DFT results

1. clean wurtzite ZnO(10-10), C atom (bonded to 3 H and C) of intact adsorbed EtOH, coverage = 0.75/nm2: r2SCAN+rVV10 d_min(C–H) 1.09 Å, distance from C to its farthest bonded H neighbor 1.10 Å, C–C bond length 1.52 Å, height relative to the topmost heavy atom of the surface before adsorption 2.4 Å
2. β-silicon nitride, Mg-Si pair (MgSi–SiN), 3-coordinate N site, mean N–Si bond length 1.73 Å, spin-only moments 1 μB (charge +2) and 0 μB (charge +1), charge +2 in a higher-lying local minimum: r2SCAN + one-dimensional multiphonon theory with HSE06 coupling (remark: depends on where the coupling is taken; such values missed their lab check badly, and real capture can be far faster) direct NMP hole capture cross section, 300 K, charge state +1 5.1e-19 cm²
3. W-substitutional As in freestanding ML 2H-WS2: HSE (remark: a lower bound, as the guest's own compounds aren't counted; not checked against measurements) ΔH_f(q = 0), W-rich, As referenced to its elemental solid 6.00 eV, ΔH_f(q = 0), S-rich, As referenced to its elemental solid 3.26 eV
4. elementary step Ti(CH3)Cl3* → Ti(CH3)Cl2* + Cl* over the silicon-terminated (021) facet of C49-phase TiSi2 (axis convention a < c < b): rev-vdW-DF2 (remark: this method missed its lab check; an adsorbed state has a lower form, perhaps behind a barrier; DFT didn't follow the whole path) energy barrier for the surface reaction from the adsorbed initial state 0.13 eV
5. o-hafnia (Pca2_1), Ta-H pair (Ta_Hf–H_i), charge -3, spin 1/2, about C1 symmetry, nucleus: Ta with 1 H at 1.79 Å and 6 O at 2.11 to 2.35 Å, part of the defect and with the most spin: HSE (remark: transition-metal guests' couplings missed their lab check; much of the isotropic part may be the PAW potential's error; the PAW potential made test molecules' isotropic parts too large; the electron may be partly the host's own; the orbital term is left out, and may be large; the isotropic part lacks core polarization; in a test radical the isotropic part was over 25% off the all-electron value) A(¹⁸¹Ta) principal component (smallest in magnitude) -196 MHz, ¹⁸¹Ta hyperfine matrix eigenvalue with the middle absolute value -325 MHz, ¹⁸¹Ta hyperfine tensor principal value of largest magnitude -362 MHz
6. V_O + N near the SiO2/GaN(1-100) interface, within non-crystalline SiO2, 0.7 Å from interface no. 1: HSE (remark: one site in one model; includes a wider rearrangement of the stack; this method missed its lab check) E_t − E_v (0/-1), GaN 1.64 eV
7. heavily lead-doped 3C-SiC (F-43m, doping concentration 3.0×10²¹ cm⁻³, 6.25% Si-site substitution), periodic dopants in charge state q = 0, undoped lattice parameters from r2SCAN, w/o SOC: HSE06 on r2SCAN geometries (remark: this method missed its lab check) computed doping-induced change in the separation of the host-like conduction and valence band edges 0.048 eV
8. Aurivillius-phase strontium bismuth tantalate (Cmc2_1), C replacing O (CO), Wyckoff site 8b, coordination number 1 with Ta ligands, mean distance 1.89 Å, optimal growth conditions for this dopant, elemental-referenced chemical potentials -0.5 eV (C) and -2.25 eV (O): r2SCAN with HSE06 band edges (remark: not checked against measurements) E_form at the VBM (q = +2) -0.39 eV, E_form at the VBM (q = -1) 8.25 eV
9. amorphous In-Ga-Zn-O (In:Ga:Zn = 2:3:1), O atom (bonded to 1 In and 2 Ga; 2.82 Å from the defect) at interstitial H (charge -1; as a hydroxyl; nearest metals Ga at 2.4 Å, Zn at 2.6 Å, In at 2.8 Å, Ga at 3.0 Å and Ga at 3.1 Å): LAK on r2SCAN geometries (remark: such values missed their lab check; a learned potential made the glass; metals trap two of the electrons, and in HSE06 such forms are almost never as stable as charge +1; includes a lasting rearrangement of the glass) nuclear quadrupole coupling constant C_Q of ¹⁷O 3.36 MHz
10. cubic Y2O3 (Ia-3), Hf on Y's site next to a vacancy of Y, charge -1, spin 1/2, on the Y site with 6 O at a mean 2.28 Å and the Y site with 6 O at a mean 2.28 Å, about C1 symmetry, nucleus: O with 4 Y at 2.27 to 2.37 Å, 2.76 Å from the atom with the most spin: r2SCAN on HSE06 geometries (remark: this charge is never the stable one; in a test radical the isotropic part was over 25% off the all-electron value) isotropic part of the ¹⁷O hyperfine tensor -9.75 MHz, ¹⁷O anisotropic hfi parameter (A∥ − a)/2 -10.8 MHz
11. dissociation of adsorbed CoH(PF3)4 into adsorbed CoH(PF3)3 and PF3 on the Co/Si-terminated CoSi(100) surface bearing 5.1 CH3 per nm², surface cell area 1.56 nm²: RPBE//rev-vdW-DF2 (remark: only an estimate, as no saddle converged) apparent activation barrier, referenced to the gas-phase reactant 3.47 eV
12. zinc telluride (F-43m), cleavage fracture on (100) planes, interlayer spacing 1.53 Å at the cut, Zn termination on one face and Te on the other: r²SCAN unrelaxed E_sep (opening δ = 1.05 Å) 1.213 J m-2, unrelaxed E_sep (opening δ = 1.4 Å) 1.750 J m-2, unrelaxed E_sep (opening δ = 1.9 Å) 2.268 J m-2, unrelaxed E_sep (opening δ = 2.6 Å) 2.553 J m-2, unrelaxed E_sep (opening δ = 3.6 Å) 2.671 J m-2